Calculations on ZnSn(SO4)2 in R-3 with r²SCAN yield an electron effective mass of 1.10 mₑ.